DFT results

rigid-ion Morse (force field) gives the (10-10) face of trigonal Zn₂Sc₂O₅ in P-3m1 (film thickness 8.3 Å) a surface energy of 1.1 J/m2.